HSE06 + SOC predicts that Bi2Ca2Sr2O (I4/mmm) has an undoped electrical conductivity over relaxation time at 600 K of 0.0020 ×10¹⁸ per Ω m s and an undoped electrical conductivity over relaxation time at 900 K of 0.042 ×10¹⁸ per Ω m s.
HSE06 + SOC predicts that TeSe5 (C2) has an intrinsic conductivity per unit relaxation time (σ/τ) along the best-conducting principal axis at T = 900 K of 0.0069 ×10¹⁸ per Ω m s, a second-largest eigenvalue of the σ/τ tensor at zero doping and 900 K of 0.0031 ×10¹⁸ per Ω m s and an undoped electrical conductivity over relaxation time along the third principal axis at 900 K of 0.0030 ×10¹⁸ per Ω m s.
HSE06 + SOC predicts that BaCaSi (P4/nmm) has an undoped electrical conductivity over relaxation time at 300 K of 0.00037 ×10¹⁸ per Ω m s, an undoped electrical conductivity over relaxation time at 600 K of 0.080 ×10¹⁸ per Ω m s and an undoped electrical conductivity over relaxation time at 900 K of 0.60 ×10¹⁸ per Ω m s.
HSE06 + SOC predicts that BiInTe (Pnma) has a σcc/τ at zero doping and T = 300 K of 0.00041 ×10¹⁸ per Ω m s, a σcc/τ at zero doping and T = 600 K of 0.037 ×10¹⁸ per Ω m s and a σcc/τ at zero doping and T = 900 K of 0.23 ×10¹⁸ per Ω m s.
r2SCAN + SOC gives PdRuHf2Sb2 (I-42d) (remark: The undoped crystal's own electrons and holes change the coefficient by 10 μV/K or more up to 10¹⁸ per cm³ at 900 K, and the second set's often at heavier doping and lower temperature too. Those values hang on the gap, and on giving electrons and holes the same relaxation time. HSE06 gives these bands a gap of 1.12 eV) an undoped electrical conductivity over relaxation time at 600 K of 0.0014 ×10¹⁸ per Ω m s and an undoped electrical conductivity over relaxation time at 900 K of 0.049 ×10¹⁸ per Ω m s.
r2SCAN + SOC gives SnAg2SiS4 (Pmn21) an a-axis electrical conductivity per relaxation time σ/τ of the undoped material at 900 K of 0.00011 ×10¹⁸ per Ω m s, an undoped conductivity σ along lattice vector b divided by scattering time τ at 900 K of 5.5e-05 ×10¹⁸ per Ω m s and a σcc/τ at zero doping and T = 900 K of 5.8e-05 ×10¹⁸ per Ω m s.
HSE06 + SOC predicts that Ga8SbAs7 (F-43m) has an undoped electrical conductivity over relaxation time at 600 K of 0.00092 ×10¹⁸ per Ω m s and an undoped electrical conductivity over relaxation time at 900 K of 0.024 ×10¹⁸ per Ω m s.
HSE06 + SOC predicts that BiMgCa2Sb (Cmc21) has a σcc/τ at zero doping and T = 300 K of 0.0014 ×10¹⁸ per Ω m s, a σcc/τ at zero doping and T = 600 K of 0.099 ×10¹⁸ per Ω m s and a σcc/τ at zero doping and T = 900 K of 0.49 ×10¹⁸ per Ω m s.